DFT results

With HSE06 + one-dimensional multiphonon theory, we obtain for scandium on the hafnium site (Sc_{Hf}) in HfO2 (Pca2_1) (total spin moment of 1 μB in the 0 charge state and 0 μB in the -1 charge state) (remark: the same atoms are lower as another defect; from an extrapolated curve; near or past the s-wave limit, so it only shows fast capture; such values missed their lab check badly, and real capture can be far faster) a direct multiphonon hole capture cross-section at room temperature, charge state -1 of 1.6e-13 cm², a direct multiphonon hole capture cross-section at 150 K, charge state -1 of 2.8e-13 cm², a direct multiphonon hole capture cross-section at 450 K, charge state -1 of 1.1e-13 cm², a hole capture coefficient Cp at room temperature by direct multiphonon capture, initial charge state -1 of 9.7e-07 cm³/s and a thermal activation energy of σp near 300 K, hole capture by the defect in charge state -1 of -0.02 eV.